When a thin (110)-oriented layer of MoMnAs (thickness: approx. 8 Å, indexing: ordered cell, substitution: Cr for outermost Mn) is calculated with DFT (r2SCAN) (remark: doubtful), the average DOS within approximately ±0.2 eV of the Fermi level is 0.528 states/eV per atom, the electron spin polarization in an energy window around E_F is 4.56 % and the max. atomic spin moment m_s is 2.784 μB.
We ran DFT (r2SCAN) on the Ru3Ir(11-20) surface (space group P-6m2) (thickness t = 6.7 Å) and found that its work function is 4.5 eV.
When a V_P^{0} center (site 1 of 2) in Al5P2AsSb2 (space group Cm) (30-atom cell, chemical potentials of the pure elements) is calculated with r²SCAN+D3(BJ) (remark: doubtful: it includes the strain energy of another functional's geometry), the ΔE_f is 4.3 eV.
When a Pb_V center in ZrTi3V2C6 (space group C2/m) (on 1 of 6 sublattice sites) is calculated with TM, the average DOS within approximately ±0.4 eV of the Fermi level is 0.325 states/eV per atom.
When Ti2WNi (space group P4/mmm) is calculated with MACE-MPA-0 (machine-learned potential), the elastic tensor component C44 is 44.29 GPa, the Poisson's ratio from the Hill-averaged bulk and shear moduli is 0.355, the v_L (polycrystal) is 4.798 km/s, the polycrystalline shear wave velocity is 2.274 km/s and the elastic Debye temperature θ_D is 309.8 K.
When the (001) surface of IrIn2O6 (space group Pnnm) (8.7 Å film) is calculated with r²SCAN+D3(BJ), the calculated bandgap energy is 0.0 eV.
When the YScSn(101) surface (space group P4/nmm) (thickness t = 7.7 Å) is calculated with r²SCAN+rVV10, the work function is 2.6 eV.
We ran DFT-PBEsol on Ti4Au4Al3Tl (space group P-43m) and found that its effective mass of electrons is 0.60 m_e.